Simulation summary

formula  symmetry  method  remark  result
hexagonal Mg2InN  P63/mmc, #194  Boltzmann equation in the hybrid HSE06  without scattering by electrons; metallic, and in good metals electrons carry most of the heat; the lattice part leaves out scattering by electrons, so may be too high  Wiedemann–Franz estimate of the electron thermal conductivity in r2SCAN at 300 K 18.00 W/(m·K); ratio of κL along the most conductive direction to that along the least conductive at 300 K (Boltzmann transport, HSE06) 4.87; LTC in the most thermally resistive direction at 300 K from the phonon Boltzmann equation at the HSE06 level 2.00 W/(m·K); HSE06 lattice thermal conductivity κ_lat at 300 K, averaged over x, y and z 7.16 W/(m·K)
rhombohedral SrHfP2  R-3m, #166  Boltzmann equation in r2SCAN  without scattering by electrons; metallic, and in good metals electrons carry most of the heat; the lattice part leaves out scattering by electrons, so may be too high  PBEsol Wiedemann-Franz electronic thermal conductivity κel at 300 K 23.00 W/(m·K); ratio of κL in the most conductive direction to that in the least conductive at 300 K (Boltzmann transport, r²SCAN) 1.41; lattice thermal conductivity along the least conductive direction at 300 K (BTE, r2SCAN) 6.02 W/(m·K); κl,avg at T = 300 K (r²SCAN) 7.7 W/(m·K)
Ba3Nb2O7  I4/mmm  Boltzmann equation in r2SCAN  without scattering by electrons; metallic, and in good metals electrons carry most of the heat; the lattice part leaves out scattering by electrons, so may be too high  Wiedemann–Franz estimate of the electron thermal conductivity in r2SCAN at 300 K 36.00 W/(m·K); ratio of κL in the most conductive direction to that in the least conductive at 300 K (Boltzmann transport, r²SCAN) 2.02; lattice thermal conductivity along the least conductive direction at 300 K (BTE, r2SCAN) 3.51 W/(m·K); κl,avg at T = 300 K (r²SCAN) 5.9 W/(m·K)
rhombohedral Nb3N2  R-3c, #167  Boltzmann equation in r2SCAN+rVV10  without scattering by electrons; metallic, and in good metals electrons carry most of the heat; the lattice part leaves out scattering by electrons, so may be too high  Wiedemann–Franz estimate of the electron thermal conductivity in r2SCAN at 300 K 16.00 W/(m·K); ratio of κL in the most conductive direction to that in the least conductive at 300 K (Boltzmann transport, r²SCAN) 1.00; lattice thermal conductivity along the least conductive direction at 300 K (BTE, r2SCAN) 61.32 W/(m·K); direction-averaged lattice thermal conductivity κL at 300 K from dispersion-corrected r2SCAN 61.4 W/(m·K)
tetragonal Cu3GaS4  I-42m, #121  Boltzmann equation in r2SCAN  without scattering by electrons; metallic, and in good metals electrons carry most of the heat; the lattice part leaves out scattering by electrons, so may be too high  Wiedemann–Franz estimate of the electron thermal conductivity in r2SCAN at 300 K 26.00 W/(m·K); ratio of κL in the most conductive direction to that in the least conductive at 300 K (Boltzmann transport, r²SCAN) 1.07; lattice thermal conductivity along the least conductive direction at 300 K (BTE, r2SCAN) 21.03 W/(m·K); lattice thermal conductivity (κxx + κyy + κzz)/3 at 300 K (r2SCAN, BTE) 21.50 W/(m·K)
hexagonal Y4InN3  P63/mmc, #194  Boltzmann equation in r2SCAN  without scattering by electrons; metallic, and in good metals electrons carry most of the heat; the lattice part leaves out scattering by electrons, so may be too high  Wiedemann–Franz estimate of the electron thermal conductivity in r2SCAN at 300 K 25.00 W/(m·K); ratio of κL in the most conductive direction to that in the least conductive at 300 K (Boltzmann transport, r²SCAN) 2.26; lattice thermal conductivity along the least conductive direction at 300 K (BTE, r2SCAN) 3.46 W/(m·K); κl,avg at T = 300 K (r²SCAN) 6.37 W/(m·K)
delafossite PdRhO2  -  Boltzmann equation in r2SCAN  without scattering by electrons; metallic, and in good metals electrons carry most of the heat; the lattice part leaves out scattering by electrons, so may be too high  Wiedemann–Franz estimate of the electron thermal conductivity in r2SCAN at 300 K 54.00 W/(m·K); ratio of κL in the most conductive direction to that in the least conductive at 300 K (Boltzmann transport, r²SCAN) 1.01; lattice thermal conductivity along the least conductive direction at 300 K (r2SCAN) 80.36 W/(m·K); lattice thermal conductivity (κxx + κyy + κzz)/3 at 300 K (r2SCAN, BTE) 80.57 W/(m·K)
La2GaP  Cmcm  hybrid DFT (HSE06)  without scattering by electrons; metallic, and in good metals electrons carry most of the heat; the lattice part leaves out scattering by electrons, so may be too high  Wiedemann–Franz estimate of the electron thermal conductivity in r2SCAN at 300 K 8.30 W/(m·K); lattice thermal conductivity κa at 300 K (Boltzmann transport, HSE06 hybrid functional) 4.43 W/(m·K); phononic thermal conductivity κph parallel to the crystallographic b axis at 300 K from the BTE at the HSE06 level 2.23 W/(m·K); lattice thermal conductivity along the c axis at 300 K (BTE, HSE06) 5.17 W/(m·K); isotropic average of κl at 300 K in the absence of isotopic disorder (HSE06 Boltzmann transport calculation) 3.95 W/(m·K); largest principal value of the lattice thermal conductivity tensor at 300 K (HSE06, phonon BTE) 5.17 W/(m·K)
Sc2SiTe  R-3m  Boltzmann equation in the hybrid HSE06  without scattering by electrons; metallic, and in good metals electrons carry most of the heat; the lattice part leaves out scattering by electrons, so may be too high  Wiedemann–Franz estimate of the electron thermal conductivity in r2SCAN at 300 K 34.00 W/(m·K); ratio of κL along the most conductive direction to that along the least conductive at 300 K (Boltzmann transport, HSE06) 1.02; LTC in the most thermally resistive direction at 300 K from the phonon Boltzmann equation at the HSE06 level 8.16 W/(m·K); HSE06 lattice thermal conductivity κ_lat at 300 K, averaged over x, y and z 8.24 W/(m·K)
Sc3GeN2  P63/mmc  DFT (r2SCAN)  without scattering by electrons; metallic, and in good metals electrons carry most of the heat; the lattice part leaves out scattering by electrons, so may be too high  electronic heat conductivity λe at 300 K by the Wiedemann–Franz–Lorenz law 22.00 W/(m·K); aa component of the lattice thermal conductivity tensor at 300 K (BTE with r2SCAN force constants) 8.86 W/(m·K); lattice thermal cond. κ_latt ∥ b (T = 300 K, r2SCAN, Boltzmann eq.) 8.86 W/(m·K); κL,c(300 K) from DFT (r2SCAN) + phonon BTE 5.98 W/(m·K); isotopically pure average lattice thermal conductivity at 300 K (r2SCAN, BTE) 8.08 W/(m·K); largest eigenvalue of κ_lat (r2SCAN, phonon BTE, T = 300 K) 8.86 W/(m·K)
tetragonal SrGaN  P4/nmm, #129  DFT (r2SCAN)  without scattering by electrons; metallic, and in good metals electrons carry most of the heat; the lattice part leaves out scattering by electrons, so may be too high  PBEsol Wiedemann-Franz electronic thermal conductivity κel at 300 K 26.00 W/(m·K); aa component of the lattice thermal conductivity tensor at 300 K (BTE with r2SCAN force constants) 2.28 W/(m·K); lattice thermal cond. κ_latt ∥ b (T = 300 K, r2SCAN, Boltzmann eq.) 2.28 W/(m·K); κL,c(300 K) from DFT (r2SCAN) + phonon BTE 1.20 W/(m·K); isotopically pure average lattice thermal conductivity at 300 K (r2SCAN, BTE) 1.93 W/(m·K); largest eigenvalue of κ_lat (r2SCAN, phonon BTE, T = 300 K) 2.28 W/(m·K)
rhombohedral CuGeAsTe  R3m, #160  DFT (r2SCAN)  without scattering by electrons; metallic, and in good metals electrons carry most of the heat; the lattice part leaves out scattering by electrons, so may be too high  electronic heat conductivity λe at 300 K by the Wiedemann–Franz–Lorenz law 15.00 W/(m·K); aa component of the lattice thermal conductivity tensor at 300 K (BTE with r2SCAN force constants) 12.96 W/(m·K); lattice thermal cond. κ_latt ∥ b (T = 300 K, r2SCAN, Boltzmann eq.) 12.96 W/(m·K); κL,c(300 K) from DFT (r2SCAN) + phonon BTE 12.30 W/(m·K); isotopically pure average lattice thermal conductivity at 300 K (r2SCAN, BTE) 13.10 W/(m·K); largest eigenvalue of κ_lat (r2SCAN, phonon BTE, T = 300 K) 12.96 W/(m·K)
Y4Al2O  I4/mmm  DFT (r2SCAN)  without scattering by electrons; metallic, and in good metals electrons carry most of the heat; the lattice part leaves out scattering by electrons, so may be too high  PBEsol Wiedemann-Franz electronic thermal conductivity κel at 300 K 8.30 W/(m·K); aa component of the lattice thermal conductivity tensor at 300 K (BTE with r2SCAN force constants) 3.33 W/(m·K); lattice thermal cond. κ_latt ∥ b (T = 300 K, r2SCAN, Boltzmann eq.) 3.33 W/(m·K); κL,c(300 K) from DFT (r2SCAN) + phonon BTE 1.18 W/(m·K); isotopically pure average lattice thermal conductivity at 300 K (r2SCAN, BTE) 2.61 W/(m·K); largest eigenvalue of κ_lat (r2SCAN, phonon BTE, T = 300 K) 3.33 W/(m·K)
tetragonal CaGeN  P4/nmm, #129  Boltzmann equation in r2SCAN  without scattering by electrons; metallic, and in good metals electrons carry most of the heat; the lattice part leaves out scattering by electrons, so may be too high  Wiedemann–Franz estimate of the electron thermal conductivity in r2SCAN at 300 K 34.00 W/(m·K); ratio of κL in the most conductive direction to that in the least conductive at 300 K (Boltzmann transport, r²SCAN) 1.13; lattice thermal conductivity along the least conductive direction at 300 K (BTE, r2SCAN) 5.97 W/(m·K); lattice thermal conductivity (κxx + κyy + κzz)/3 at 300 K (r2SCAN, BTE) 6.22 W/(m·K); isotropically averaged lattice contribution to the thermal conductivity for a crystallite size of 20 nm at 300 K (DFT, r2SCAN) 3.6 W/(m·K)